Computed values

| Compound | Space group | System | Theory | Result | expt. |
|---|---|---|---|---|---|
| FeCo | P-6m2 | - | DFT (PBEsol) | lattice constant a 2.423 Å; lattice constant c 3.862 Å; density 9.707 g/cm³; mean distance to the nearest neighbour 2.385 Å; shortest distance between two atoms 2.385 Å | FeCo (wairauite, Pm-3m): density 8.2 g/cm³ |
| Ta2GeSe | Imm2 | - | DFT (PBE) | lattice constant a 3.434 Å; lattice constant b 3.549 Å; lattice constant c 11.64 Å; density 12.02 g/cm³; mean distance to the nearest neighbour 2.626 Å; mean distance from Ta to its 6 nearest neighbours 2.639 Å | - |
| body-centered cubic gold | - | - | DFT (PBEsol) | lattice constant a 3.242 Å; density 19.20 g/cm³; mean distance to the nearest neighbour 2.807 Å; shortest distance between two atoms 2.807 Å | Au (fc cubic, Fm-3m): density 19.3 g/cm³ (293 K) |
| molybdenum monophosphide | P63/mmc | P-site S, 6.25% S substitution | DFT (PBEsol) | lattice constant a 3.207 Å; lattice constant c 12.71 Å; mean distance from the doped site to its 6 nearest neighbours 2.441 Å; change in volume per atom 0.018 % | - |
| AgAl3 | - | (010) film, about 12 Å thick ({110} on the underlying cubic axes) | DFT (PBE) | lattice constant a 4.997 Å; lattice constant b 5.027 Å; mean distance to the nearest neighbour 2.796 Å; height between the outermost atoms 9.895 Å | - |
| hcp Sc | P63/mmc | - | DFT (r2SCAN) | lattice constant a 3.329 Å; lattice constant c 5.192 Å; density 2.997 g/cm³; mean distance to the nearest neighbour 3.230 Å; mean distance from Sc to its 12 nearest neighbours 3.279 Å | a = 3.309, c = 5.268 Å (α, 298 K), density 3 g/cm³ (hcp) |
| TiTaRu4Al2 | R-3m | - | DFT (PBEsol) | lattice constant a 4.298 Å; lattice constant c 21.04 Å; density 10.17 g/cm³; mean distance to the nearest neighbour 2.611 Å; shortest distance between two atoms 2.594 Å | - |
| cubic trivanadium silicide | - | vanadium-site Mn, 1-in-24 replacement | DFT (r2SCAN) | lattice constant a 4.663 Å; mean distance from the doped site to its 14 nearest neighbours 2.691 Å; change in volume per atom -0.958 % | - |
| CsBa2PI2 | P-6m2 | I-site Te, 1-in-8 replacement | DFT (r2SCAN) | lattice constant a 4.731 Å; lattice constant c 13.78 Å; mean distance from the doped site to its 6 nearest neighbours 3.607 Å; change in volume per atom 0.014 % | - |
| GdYPt2Bi2 | R3m | Y-site Zr, 1-in-4 replacement | DFT (PBEsol) | lattice constant a 4.702 Å; lattice constant c 23.08 Å; mean distance from the doped site to its 4 nearest neighbours 2.752 Å; change in volume per atom -0.528 % | - |
| NaCu2 | Fd-3m | Na-site La, 1-in-8 replacement | DFT (r2SCAN) | lattice constant a 7.209 Å; mean distance from the doped site to its 16 nearest neighbours 3.069 Å; change in volume per atom 2.846 % | - |
| CoCuBC | Amm2 | Co-site Au, 1-in-8 replacement | DFT (PBEsol) | lattice constant a 2.693 Å; lattice constant b 3.558 Å; lattice constant c 7.136 Å; mean distance from the doped site to its 7 nearest neighbours 2.487 Å; change in volume per atom 6.006 % | - |